Computed values

Crystal & Symmetry & System & measured & Functional & Result \\
\hline
rutile GeO$_{2}$ & - & - & a = 4.4, c = 2.87 Å (C4 (rutile) type) & PBE & lattice constant a 4.489 Å; cell parameter along the c axis 2.906 Å \\
monoclinic MgCd$_{4}$O$_{5}$ & C2/m & In$_{Cd}$ center (site 2 of 2), sublattice concentration 1/12 & - & PBEsol & lattice constant a 10.91 Å; unit-cell edge length b 3.250 Å; cell parameter along the c axis 8.049 Å; mean dopant–neighbour distance over the 6 closest atoms 2.222 Å; relative change in volume per atom 0.689 % \\
rhombohedral Ag$_{5}$O$_{6}$I & R$\bar{3}$c & Zn$_{Ag}$ center (9-fold site), sublattice concentration 1/10 & - & PBEsol & lattice constant a 5.655 Å; cell parameter along the c axis 34.07 Å; mean dopant–neighbour distance over the 9 closest atoms 2.542 Å; relative change in volume per atom -1.505 % \\
monoclinic HfGe$_{2}$SiO$_{8}$ & Pm & - & - & PBEsol & lattice constant a 4.465 Å; unit-cell edge length b 2.919 Å; cell parameter along the c axis 8.996 Å; ρ 6.796 g/cm^3; average nearest-neighbor distance ⟨d$_{NN}$⟩ 1.870 Å; conventional unit cell angle β 90.58 ° \\
rhombohedral LiBiO$_{3}$ & R$\bar{3}$c & - & - & PBEsol & lattice constant a 5.405 Å; cell parameter along the c axis 14.22 Å; ρ 7.309 g/cm^3; average nearest-neighbor distance ⟨d$_{NN}$⟩ 1.952 Å; shortest interatomic contact 1.912 Å \\
orthorhombic BaCl$_{2}$ & - & La$_{Ba}$ center, dopant: La, 12.5% & - & PBEsol & lattice constant a 7.705 Å; unit-cell edge length b 4.588 Å; cell parameter along the c axis 9.451 Å; mean dopant–neighbour distance over the 9 closest atoms 3.087 Å; relative change in volume per atom -1.931 % \\
trigonal Cd$_{6}$SSe$_{2}$Te$_{3}$ & P3m1 & - & - & PBEsol & lattice constant a 4.418 Å; cell parameter along the c axis 21.67 Å \\
orthorhombic LiHS & Ama2 & Zn$_{Li}$ center, sublattice concentration 1/16 & - & PBEsol & lattice constant a 6.131 Å; unit-cell edge length b 5.433 Å; cell parameter along the c axis 5.397 Å; mean dopant–neighbour distance over the 4 closest atoms 2.344 Å; relative change in volume per atom -1.508 % \\